DFT results

[r2SCAN+rVV10 shifted to the HSE06 gap] C11H14O8 in P21, no. 4: n at 589 nm along the indicatrix axis 39° from the crystallographic c axis = 1.52, real part of the refractive index at 589 nm with the electric field 29° off the a axis = 1.55, refractive index along the b axis at 589 nm = 1.61
[r2SCAN shifted to the HSE06 gap] Ag4CdGe2S7 in Cc, no. 9: refractive index along the b axis at 589 nm = 2.75, real part of the refractive index at 589 nm with the electric field 36° off the a axis = 2.78, n at 589 nm along the indicatrix axis 39° from the crystallographic c axis = 2.88
[r2SCAN+rVV10 shifted to the HSE06 gap] C12H11Cl2N3Zn in P-1, no. 2: real part of the refractive index at 589 nm with the electric field 26° off the a axis = 1.74, n at 589 nm along the indicatrix axis 43° from the crystallographic c axis = 1.95, n at 589 nm along the indicatrix axis 47° from the crystallographic c axis = 4.98
[r2SCAN shifted to the HSE06 gap] Mg3(BO3)F3 in P63/m, no. 176: refractive index perpendicular to the c axis at 589 nm = 1.51, c-axis refractive index at 589 nm = 1.48 [measured: Mg3(BO3)F3 (phase not stated): refractive index 1.4858 (at 589 nm, least principal value), refractive index 1.5086 (at 589 nm, middle principal value)]